Mn₇O₁₂P in I4₁/acd
functional: r²SCAN+U
crystallographic density Dx: 4.71 g/cm3
signed distance to the hull of all other phases (positive above): -13 meV per atom
electronic DOS g(EF): 0.25 per eV per atom

Ga₇Ge₂ in Pmma
functional: r²SCAN
crystallographic density Dx: 6.12 g/cm3
signed distance to the hull of all other phases (positive above): 121 meV per atom
E_coh: 2.95 eV per atom
electronic DOS g(EF): 0.30 per eV per atom